Simulation summary

Compound  Space group  Case  Theory  Remark  Result
amorphous ternary oxide containing indium and gallium in a mole ratio of 1 to 5  -  Ga atom (bonded to 5 O; 3.96 Å from the defect) at an O vacancy with one H 2.9 Å away (charge -1; as H on metal; the missing O was bonded to 4 Ga; the metals nearest to the vacant site are Ga at 1.4 Å, Ga at 1.5 Å, Ga at 2.4 Å, Ga at 3.5 Å and Ga at 3.8 Å)  DFT (r2SCAN)  such values missed their lab check; a learned potential made the glass; metals trap two of the electrons, and in HSE06 such forms are almost never as stable as charge +1  ⁷¹Ga C_Q -29.2 MHz; asymmetry parameter η of the electric field gradient tensor 0.18
4-atom Sb cluster on the hydroxylated m-HfO2 (-111) surface, with terminal and bridging OH coverages of 2.3 and 2.3 nm⁻²  -  lowest-energy geometry found, no chemical reaction with the support  rev-vdW-DF2  the same calculation in r2SCAN+rVV10 missed its lab check  average adatom–adatom binding energy per atom of the cluster, isolated-adatom reference (positive = attractive) 1.64 eV; E_detach (one atom to an isolated adatom) 2.56 eV; average energy per atom needed to remove all atoms of the cluster from the surface to vacuum as free atoms 2.58 eV; fragmentation energy into adsorbed clusters of 2 and 2 atoms 2.00 eV
trimolybdenum silicide (Mo3Si)  Pm-3n  Mo-site Pt (Pt_Mo)  RPBE on r2SCAN geometries  not checked against measurements  solution energy of Pt relative to bulk Pt and bulk Mo 1.19 eV
amorphous ternary oxide containing indium and zinc in a mole ratio of 1 to 5  -  O atom (bonded to 1 In and 3 Zn at 1.96 to 2.23 Å), defect-free, melt-quenched sample 3  DFT (r2SCAN)  such values missed their lab check; a learned potential made the glass  oxygen-17 quadrupolar coupling C_Q -2.82 MHz; asymmetry parameter η of the electric field gradient tensor 0.55
amorphous ternary oxide containing gallium and zinc in a mole ratio of 1 to 1  -  Zn atom (bonded to 4 O at 1.86 to 2.00 Å), defect-free, melt-quenched sample 4  HSE06 on r2SCAN geometries  such values missed their lab check; a learned potential made the glass  electric quadrupole interaction constant C_Q(⁶⁷Zn) -14.6 MHz
clean α-Al2O3(0001)  -  Si atom (in C6H16NSi; bonded to 2 H and N, and to 2 O of the surface) of the adsorbed product of the step SiH3* → SiH2* + H* (earlier: SiH3(NiPr2) dissociates at its bond to NiPr2), adsorption density 0.73 nm⁻²  r2SCAN ΔSCF on r2SCAN+rVV10 geometries  its lab check passed, but had no case like this; the product may have lower forms  Si 2p3/2 core-level binding energy (CLBE, from the surface's pre-adsorption vacuum level, aligned to one measured peak) 106.20 eV
4H-carborundum  -  complex of C-site B and Si-site Be (B_C–Be_Si), 4H polytype, charge -2, spin 1/2, on the hexagonal site of Si and the quasi-cubic site of C, about Cs symmetry, nucleus: C with 4 Si at 1.88 to 1.91 Å, 3.08 Å from the atom with the most spin  hybrid DFT (HSE06)  -  carbon-13 contact hyperfine coupling 15.6 MHz; b(¹³C) (where A∥ = a + 2b) 2.81 MHz; Voronoi spin population of the atom 0.028 electrons; integrated s spin density inside the atomic PAW sphere 0.003 electrons; local p-channel spin population (PAW-sphere projection) 0.014 electrons
bilayer of PtSSe (Se-Pt-S from the bottom) on PtSSe (S-Pt-Se from the bottom) in AbC AbC stacking  -  site order: bottom to top, uppercase = anion  optB86b-vdW  not checked against measurements; sensitive to the choice of valence shells  vdW gap d_vdW (atomic plane to atomic plane) 2.843 Å